Computed values

[DFT (PBEsol)] Pd2AgZn6 (space group P-62m): bulk modulus K = 125 GPa
[DFT (PBEsol)] TiTaSi (space group P4/nmm): bulk modulus K = 187 GPa
[Stillinger-Weber (force field)] CdHg2SSe2 (space group Cmc21): bulk modulus K = 56 GPa
[DFT (PBEsol)] Ca3Au9Sn2 (space group C2/m) (remark: doubtful: it relaxed to a cell whose proportions differ from the given one's by over 8%): bulk modulus K = 86 GPa
[MACE-MPA-0 (machine-learned potential)] Zr2TiPt2Ni (space group P21/m): bulk modulus K = 142 GPa
[PET-OMAD-S (machine-learned potential)] YRu2BP (space group Cmcm): bulk modulus K = 189 GPa
[MACE-MPA-0 (machine-learned potential)] Nb2Co2SiGe (space group P-4m2): bulk modulus K = 197 GPa
[PET-OMAD-S (machine-learned potential)] Au4Ag3 (space group Immm): bulk modulus K = 137 GPa